Computed values

GGA-PBE predicts that NbSi₃C₂Ge₂ (No. 156) (at 4 GPa) has a lattice constant a of 3.077 Å, a lattice parameter c of 13.79 Å, a ρ of 5.086 g/cm³, a mean NN distance of 2.113 Å and an average distance from the Nb site to its 10 nearest neighbors of 2.910 Å.

GGA-PBE gives RuPtNi₂Si₄ (No. 6) (+1.5% uniaxial strain along [100]) a lattice constant a of 5.604 Å, a lattice parameter b of 3.162 Å, a lattice parameter c of 6.082 Å, a ρ of 8.102 g/cm³, a mean NN distance of 2.358 Å and a shortest Pt–neighbor distance in the first coordination shell of 2.393 Å.